DFT results

| compound | space group | case | method | remark | result |
|---|---|---|---|---|---|
| single cobalt adatom on ruthenium (0001) subjected to 1.5% in-plane biaxial compression | - | - | PBEsol | the same calculation in r2SCAN+rVV10 missed its lab check on metal adatoms | adsorption energy from the free atom (negative if bound) -4.718 eV |
| uncovered Cu(100) surface | - | reaction H2 → H* + H* (dissociative adsorption), A = 1.01 nm² per surface cell | RPBE//r2SCAN+rVV10 | r2SCAN+rVV10 missed its lab check on barriers | activation barrier (from the adsorbed state) 0.43 eV; transition-state energy (relative to the separated reactants) 0.69 eV; reverse barrier 0.79 eV; overall barrier (largest rise from any state to a later one) 0.69 eV |
| CuAu-I ordered In0.5Ga0.5As | P-4m2 | point defect As_{Ga}, spin-polarized, total moment 0 μB at charge state +2 and 1 μB at charge state +1 | r2SCAN + one-dimensional multiphonon theory with HSE06 coupling | such values missed their lab check badly, and real capture can be far faster | direct multiphonon capture cross-section at 300 K (electron capture at charge +2) 1.6e-13 cm²; direct multiphonon capture cross-section at 300 K (hole capture at charge +1) 4.2e-18 cm² |
| clean rutile SnO2(110) | - | ordered monolayer of the sulfonic acid C12H26O3S (R-SO3H → RSO3* + H*, R = dodecyl, H* on a surface anion), packing density 3.11 molecules/nm², 2 per supercell | BEEF-vdW on rev-vdW-DF2 geometries | not checked against measurements; sensitive to the slab's thickness | reaction energy per molecule (from the uncoated surface and the gas, negative if favourable) -3.06 eV |
| reaction Ir(acac)3* → Ir(acac)2* + acac* on Ir(211) precovered with 1.1 acac per nm² | - | 1.82 nm² cell, acac: acetylacetonate | harmonic transition-state theory on r2SCAN+rVV10//rev-vdW-DF2 | the same calculation in rev-vdW-DF2 missed its lab check on clean surfaces' barriers; DFT didn't follow the whole path; may be too fast, as any rise to the separated fragments isn't counted | log10 of the forward rate constant in s⁻¹ (200 °C) -0.2; log10 of the forward rate constant in s⁻¹ (300 °C) 2.1; log10 of the forward rate constant in s⁻¹ (400 °C) 3.8 |
| single H-for-Al substitution in the uppermost atomic plane of Al(111) | - | H in a side position in the vacancy, including vacancy formation | rev-vdW-DF2 | - | height of H above the clean surface's top atoms 0.89 Å; displacement of H from the lattice site 2.10 Å; distance from H to the nearest Al 1.77 Å; Bader charge of H -0.81 e; largest displacement of a host atom 0.17 Å |
| molybdenum phosphide (MoP) | P-6m2 | Cd solute, chemical potentials bounded by the elemental phases or spontaneous vacancy formation, competing compounds not considered | r2SCAN | not checked against measurements | equilibrium activation energy of diffusion as an interstitial, from its most stable site (Mo-rich) 6.60 eV; equilibrium activation energy of diffusion as an interstitial, from its most stable site (P-rich) 6.94 eV |
| pristine (111) facet of Rh | - | ordered monolayer of the carboxylic acid C9H18O2 (R-COOH → RCOO* + ½ H2, R = octyl), packing density 5.36 molecules/nm², 1 per supercell | rev-vdW-DF2 | - | number of gauche bonds in the tails 0 per cell; mean number of bonds to the surface 2 per molecule; mean bond length from the molecule's O to the surface's Rh 2.08 Å |